MoO(CH$_{3}$)* → MoO* + CH$_{3}$* on Mo(110)
functional: rev-vdW-DF2
transition-state Mo–C bond length for the bond being broken: 2.77 Å
imaginary frequency of the transition state (magnitude, rigid slab): 100 1/cm
q$_{Bader}$(ads) at the TS: -1.22 e
change in forward activation energy on including zero-point energy: -0.04 eV